Computed values

At the r2SCAN level, lautite (CuAsS) ((010) plane strained biaxially by +1%, remaining dimensions unchanged) shows an E_strained − E_unstrained of 1.917 meV/atom and an average in-plane stress (tensile positive) of 1.760 GPa.